DFT results

tetragonal AuNb₅Pd₄ (space group #123) by LDA => calculated energy gap 0.0 eV
monoclinic Cu₂S₃SeSiZn(010) slab (space group #8), 7.4 Å thick film by HSE06 => calculated energy gap 2.8 eV
tetragonal AuTaW(100) slab (space group #129), 8.2 Å thick film by HSE06 => calculated energy gap 0.0 eV
orthorhombic BeP₂Sr₂(100) slab (space group #36), 5.9 Å thick film by PBEsol => calculated energy gap 0.9 eV
ZrAuGa, (110) film, about 13 Å thick by HSE06 => calculated energy gap 0.0 eV
Ir₈Mg, (110) film, thickness ≈ 12 Å, indexed as {100} in the underlying cubic cell by r2SCAN => calculated energy gap 0.0 eV
orthorhombic ordered CdS₀.₂Te₀.₈(100) slab (space group #44), 9.0 Å thick film by WC => calculated energy gap 1.5 eV
V4Mo (space group R-3m), (0001) surface, 13.0 Å film by HSE12s => calculated energy gap 0.0 eV
tetragonal GeNiZr₄(100) slab (space group #97), 6.5 Å thick film by HSE06 => calculated energy gap 0.0 eV
monoclinic O₄RuTi(001) slab (space group #14), 9.7 Å thick film by LDA => calculated energy gap 0.0 eV
hexagonal Ca₂Cu₃Zn(10-10) slab (space group #194), 13.8 Å thick film by r2SCAN+rVV10 => calculated energy gap 0.0 eV
monoclinic Fe₇Ni₃ (space group #12) by HSE06 => calculated energy gap 0.0 eV
cubic Cr₃Pd (space group #223) by rev-vdW-DF2 => calculated energy gap 0.0 eV
tetragonal BaCuSn(100) slab (space group #129), 9.4 Å thick film by LDA => calculated energy gap 0.0 eV
triclinic CsHg₂SeTe₃Tl (space group #1) by HSE06 => calculated energy gap 1.9 eV
P2Se3 (space group C2/m) by HSE06+D3 => calculated energy gap 0.9 eV